DFT results

formula, space group, case, method, remark, γ_surf [J/m²]
tetragonal Ta8Ag, "I4/mmm, no. 139", "(100) surface plane, film 9.6 angstroms in thickness", EAM (force field), -, 2.58
monoclinic Ti2NiP, "P21/m, no. 11", "(001) surface plane, film 12.9 angstroms in thickness", N12, -, 2.66
orthorhombic PtGeTe, "Pca21, no. 29", "(010) surface plane, film 12.6 angstroms in thickness", TPSS, doubtful: it includes the strain energy of another functional's geometry, 0.55
rhombohedral Sr2IrZn, "R3m, no. 160", "(11-20) surface plane, film 19.5 angstroms in thickness", r²SCAN, -, 0.74
orthorhombic WRuCu2Al6, "Amm2, no. 38", "(010) surface plane, film 8.5 angstroms in thickness", PBEsol, -, 1.54
monoclinic BiTeS, "C2/m, no. 12", "(001) surface plane, film 22.5 angstroms in thickness", vdW-DF3-opt2, doubtful: it includes the strain energy of another functional's geometry, 0.38
monoclinic Ni7Al3, "C2/m, no. 12", "(010) surface plane, film 7.3 angstroms in thickness", PBEsol, -, 2.46
orthorhombic In3Te, "Pnma, no. 62", "(001) surface plane, film 9.7 angstroms in thickness", PET-OMat-S (machine-learned potential), -, 0.19
PtCu5Zn6, Immm, "(001) surface, 17.2 Å film", HSE06, doubtful: it includes the strain energy of another functional's geometry, 1.32
orthorhombic NbIrB3, "Cmcm, no. 63", "(001) surface plane, film 4.7 angstroms in thickness", PBEsol, -, 3.00
monoclinic B5As3Sb2, "C2, no. 5", "(100) surface plane, film 15.7 angstroms in thickness", TM, doubtful: it includes the strain energy of another functional's geometry, 1.65
Mg2SeTe, R3m, "(11-20) surface, 6.6 Å film", HSE06, -, 0.40
trigonal In2AlN3, "P-3m1, no. 164", "(11-20) surface plane, film 9.4 angstroms in thickness", PBEsol, -, 1.71
L12 Ni3Ge, -, "(311) surface plane, film 5.3 angstroms in thickness", PBEsol, -, 2.36
hexagonal CaYS2, "P63/mmc, no. 194", "(11-20) surface plane, film 7.7 angstroms in thickness", PBEsol, -, 1.09
Li2Cu2TiS4, I-42m, "(001) surface, 22.5 Å film", r²SCAN+rVV10, -, 0.56
rhombohedral PbSnTe2, "R-3m, no. 166", "(11-20) surface plane, film 4.5 angstroms in thickness", r²SCAN, -, 0.19
KTlCl2, R3m, "(11-20) surface, 4.3 Å film", SevenNet-l3i5 (machine-learned potential), -, 0.12
tetragonal TaCo4Al5, "P4/mmm, no. 123", "(101) surface plane, film 11.1 angstroms in thickness", r²SCAN, -, 2.98
monoclinic Pd2Au2Ag3, "C2/m, no. 12", "(001) surface plane, film 12.5 angstroms in thickness", r²SCAN+SOC, doubtful: it includes the strain energy of another functional's geometry, 1.21
L-Mg2NF, -, "(001) surface plane, film 7.5 angstroms in thickness", PET-OMAD-S (machine-learned potential), -, 0.91
hexagonal AmCl3, "P63/m, no. 176", "(0001) surface plane, film 6.2 angstroms in thickness", PBEsol+U, doubtful: it includes the strain energy of another functional's geometry, 0.47
monoclinic SrGaTaO5, "C2/c, no. 15", "(110) surface plane, film 10.4 angstroms in thickness", HSE06, -, 0.89
tetragonal Ti5Ru4Cu, "P4/m, no. 83", "(101) surface plane, film 11.1 angstroms in thickness", PET-MAD-S 1.6 (machine-learned potential), -, 2.73
tetragonal ScAl2Si, "I-4m2, no. 119", "(100) surface plane, film 7.7 angstroms in thickness", r²SCAN, -, 1.31
anticotunnite Li2S, -, "(010) surface plane, film 3.8 angstroms in thickness", PBEsol, -, 0.50
tetragonal MgRh2Zn2, "P4/mbm, no. 127", "(100) surface plane, film 3.4 angstroms in thickness", r²SCAN, -, 1.42
monoclinic Sc2NO, "C2/c, no. 15", "(110) surface plane, film 9.5 angstroms in thickness", HSE06, doubtful: it includes the strain energy of another functional's geometry, 1.65
monoclinic TiV6Mn2, "C2/m, no. 12", "(100) surface plane, film 8.8 angstroms in thickness", r²SCAN+rVV10, -, 3.65
K2SCl4Br2, I4/m, "(101) surface, 5.7 Å film", MS1, doubtful: it includes the strain energy of another functional's geometry, 0.07
hexagonal BaCaS2, "P63/mmc, no. 194", "(11-20) surface plane, film 4.2 angstroms in thickness", PET-OMat-S (machine-learned potential), -, 0.48
tetragonal Ca3Ga2O6, "I4/mmm, no. 139", "(101) surface plane, film 3.7 angstroms in thickness", r²SCAN, -, 0.92